compound & symmetry & system & functional & lattice strain perpendicular to the (0001) planes [%] \\
\hline
Zr$_{4}$CdAlC$_{2}$ & P$\bar{6}$m2, hexagonal & -1.5% equibiaxial strain in (0001) & DFT-PBE & 0.826 \\
WMoTe$_{4}$ & P$\bar{6}$m2, hexagonal & +0.5% equibiaxial strain in (0001) & rev-vdW-DF2 & -0.229 \\
HfZrTi$_{2}$S$_{8}$ & P3m1, trigonal & +3% equibiaxial strain in (0001) & PBE+D3(BJ) & -1.249 \\
K$_{2}$NaCl$_{3}$ & P$\bar{3}$m1, trigonal & -1.5% equibiaxial strain in (0001) & DFT-PBEsol & 1.436 \\
HfTi$_{3}$C$_{3}$N & R3m, rhombohedral & -1.5% equibiaxial strain in (0001) & DFT-PBEsol & 0.787 \\
In$_{3}$GaSe$_{2}$S$_{2}$ & P3m1, trigonal & -3% equibiaxial strain in (0001) & PBE+D3(BJ) & 1.737 \\
Pb$_{5}$Zr$_{3}$Ti$_{2}$O$_{15}$ & R3m, rhombohedral & -1.2% equibiaxial strain in (0001) & DFT-PBE & 0.832 \\
MgZn$_{2}$In$_{2}$O$_{6}$ & R3m, rhombohedral & +2.4% equibiaxial strain in (0001) & DFT-PBEsol & -2.062 \\